First-principles data

Compound & Symmetry & System & Method & Formation energy per atom [eV atom⁻¹] & expt. \\
\hline
Zr2V2FeCo & #38 & - & DFT (r2SCAN) & -0.11 & - \\
CSe2 (carbon diselenide) & #122 & NSP calculation & DFT (r2SCAN) & 0.73 & - \\
PdMo7Se16 & #1 & - & r2SCAN+rVV10 & -0.60 & - \\
Ba2InTaO6 (barium indium tantalate) & #225 & - & hybrid DFT (HSE06) & -2.77 & - \\
SrMg2N2 & #164 & - & r2SCAN+rVV10 & -0.94 & - \\
AgZn2BO4 & I-42m & - & r2SCANh & -1.66 & - \\
CsCaFe4P4 & #123 & - & DFT (r2SCAN) & -0.61 & - \\
thallium indium disulfide-II & #166 & - & r2SCAN+rVV10 & -0.71 & - \\
SnIrSe & #14 & - & optB86b-vdW & -0.39 & - \\
Ba11Sr4PdO16 & #139 & - & DFT-PBEsol & -2.43 & - \\
L12 Mn3Ge & - & - & DFT (r2SCAN) & -0.13 & - \\
Sr3PaO6 & #148 & - & DFT (r2SCAN) & -3.22 & - \\
SrPd2Zn3 & Cmcm & - & DFT (r2SCAN) & -0.54 & - \\
NaTlNiF6 & #163 & - & hybrid DFT (HSE06) & -2.30 & - \\
Tl2Ag2GeTe4 & #72 & - & r2SCAN+rVV10 & -0.17 & - \\
AgCd2AlS4 & #31 & - & r2SCAN+rVV10 & -0.84 & - \\
Ag2InGaTe4 & #82 & - & DFT (r2SCAN) & -0.36 & - \\
Ca6Ag2Al & #71 & - & DFT (r2SCAN) & -0.20 & - \\
PbTiO3 (PTO) & #38 & - & DFT (r2SCAN) & -2.53 & PbTiO3 (tetragonal, P4mm): formation enthalpy = -2.3738 eV/atom (298 K) \\
YZr3N4 & #221 & - & r2SCAN+rVV10 & -1.99 & - \\
BaCaSn2 & #38 & - & DFT (r2SCAN) & -0.76 & - \\
Cu2ZnSiTe4 & #82 & - & r2SCAN+rVV10 & -0.21 & - \\
Dy2Nb3Si4 & #14 & - & DFT (r2SCAN) & -0.88 & - \\
Rb2WO4 (rubidium tungstate) & #12 & - & r2SCAN+rVV10 & -2.38 & - \\